Calculated properties

PBEsol predicts that Al2CS (P-4m2) has a compression modulus of 118 GPa.
LDA gives chalcopyrite MgSiAs2 (I-42d) (+3% biaxial strain in the (001) plane, other dimensions held) a strain energy of 18.03 meV per atom and a mean in-plane stress σ_∥ (positive = tensile) of 3.989 GPa.
PBEsol predicts that AlGa2BAs4 (#156) has a compression modulus of 78 GPa.
SG4 gives LaSbO4 (#88) an elastic tensor component C44 of 28.97 GPa.
PBEsol predicts that Si (#96) has a calculated bandgap of 1.00 eV. When Si (phase not stated) is measured, the band gap is 1.12 eV (near room temperature).
PBEsol predicts that Ga2TaAsO8 (Cmmm) (-3.6% biaxial strain in the (010) plane) has a strain energy of 54.95 meV per atom and a mean in-plane stress σ_∥ (positive = tensile) of -25.62 GPa.
N12 gives ZnGeN2 (#122) (-0.5% biaxial strain parallel to (001)) a strain energy of 0.474 meV per atom and a mean in-plane stress σ_∥ (positive = tensile) of -1.215 GPa.
PBEsol+D3 gives Al3NP2 (#44) (remark: doubtful: the gap is so narrow that the bands may be inverted) a harmonic average of the effective mass of holes over crystal directions of 0.492 m_e.